DFT results

BLYP run on PbSnO3 in Pm-3m, cubic, on the lattice of PbTiO3 (remark: doubtful) finished: hole eff. mass (directional harmonic avg.) = 0.668 m_e